DFT results

InY$_{2}$LaN (space group P4/mmm)
functional: hybrid DFT (HSE06)
remark: doubtful: it includes the strain energy of another functional's geometry
mixing energy relative to La$_{3}$InN and Y$_{3}$InN in the Pm$\bar{3}$m structure: 38.16 meV atom⁻¹

La2YInN (space group P4/mmm)
functional: hybrid DFT (HSE06)
remark: doubtful: it includes the strain energy of another functional's geometry
mixing energy relative to La$_{3}$InN and Y$_{3}$InN in the Pm$\bar{3}$m structure: 28.39 meV atom⁻¹